DFT results

1. near-interface H_i at the GaN(0001)/pseudomorphic Al₀.₅Ga₀.₅N interface, 5.1 Å into GaN from interface 2, N face (0001̄) of GaN against Al₀.₅Ga₀.₅N, bonded to 1 N at charge +1 and to 3 Ga at charge -1: r²SCAN (remark: one site in one model; shallow levels aren't counted; its depth differs with its charge) most stable defect charge state with the Fermi energy at the valence-band maximum of GaN 1 e, stable charge state at the CBM of GaN -1 e
2. N vacancy with added 2 H near the interface of pseudomorphic Al0.25Ga0.75N on GaN(0001), in the GaN, 1.6 Å away from interface 1 with Al₀.₂₅Ga₀.₇₅N, gallium face (0001): HISS (remark: one site in one model; shallow levels aren't counted; the passivant doesn't stay bonded at the defect; its depth differs with its charge) most stable defect charge state with the Fermi energy at the valence-band maximum of GaN 3 e, stable charge state at the CBM of GaN -1 e
3. N_O near the SiO₂/GaN polar-face interfaces, GaN(0001̄)/a-SiO₂, N face, interface 2, 2.6 Å into a-SiO₂, site coordinated by 2 Si: r²SCAN (remark: one site in one model; shallow levels aren't counted; includes a wider rearrangement of the stack) most stable defect charge state with the Fermi energy at the valence-band maximum of GaN 2 e, stable charge state at the CBM of GaN -1 e
4. near-interface interstitial O atom in the HfO₂-on-GaN(0001) stack, 3.5 Angstrom into the amorphous HfO₂ layer from interface 1, the Ga-face (0001) GaN/HfO₂ interface, 0 state bonded to 3 Hf + 1 O, -2 state bonded to 4 Hf: r²SCAN (remark: one site in one model; shallow levels aren't counted; includes a wider rearrangement of the stack) most stable defect charge state with the Fermi energy at the valence-band maximum of GaN 0.00 e, stable charge state at the CBM of GaN -2 e